## BaSrGa2Si2 in P-3m1
DFT (r2SCAN) results
shortest Ga–Si bond length: 2.43 angstrom
shortest Sr–Si bond length: 3.36 angstrom
shortest Ba–Ga bond length: 3.50 angstrom

## InOsO4 in P21/c
DFT (r2SCAN) results
formation energy per atom: -1.41 eV per atom

## monoclinic Br5Ca4Sb in C2/m
r²SCAN+rVV10 results
VB1–VB2 splitting: 0.83 eV

## orthorhombic S3SnV in Pnma
r²SCAN+rVV10 results
elastic constant C11: 55.2 GPa
elastic constant C12: 24.5 GPa
elastic constant C13: 28.9 GPa
elastic constant C22: 114 GPa
elastic constant C23: 21.1 GPa
elastic constant C33: 58.0 GPa

## orthorhombic Cr5GeRh6 in Immm
DFT (r2SCAN) results
magnetization M: 0.00 μB/atom

## CsAgSrBr4 in P21/m
r²SCAN+rVV10 results
electron effective mass for density of states calculations: 0.37 mₑ
effective conduction band density of states (300 K): 5.8e+18 cm^-3
E_CB2 − E_CB1: 1.25 eV
m_h*: 1.6 mₑ
density-of-states mass m_d* for holes: 3.5 mₑ
valence band effective density of states N_v at 300 K: 1.6e+20 cm^-3

## La5As4Te in C2/m
r²SCAN+rVV10 results
real part of the relative permittivity at 633 nm: 10
ε″(633 nm): 7.6

## monoclinic AgSeTeY in P21
r²SCAN+rVV10 results
n(Ag 4d) per atom summed over filled states: 9.9
occupied Ag 4d band centre relative to the VBM: -4.21 eV
n(Y 4d) per atom summed over filled states: 1.8
n(Te 5s) per atom summed over filled states: 1.7
occupied Te 5s band centre relative to the VBM: -11.18 eV
n(Te 5p) per atom summed over filled states: 4.7